Computed values

Task: estimate the r2SCAN meta-GGA result for Y5TeS4 (space group C2/m).
Answer: interband ε2 (0.5 eV) 84, interband ε2 (0.75 eV) 33, interband ε2 (1 eV) 19, interband ε2 (1.25 eV) 9.8, interband ε2 (1.5 eV) 5.9 and interband ε2 (2 eV) 3.4

Task: estimate the r2SCAN meta-GGA result for rhodium indium germanide (RhIn<sub>6</sub>Ge<sub>2</sub>) (space group P-62m).
Answer: states at the Fermi level 0.32 per eV per atom